First-principles data

Formula & Space group & Method & Surface energy [J/m2] \\
\hline
rhombohedral Th$_{3}$CsAs$_{4}$(0001) surface & No. 166 & GGA-PBE & 0.3 \\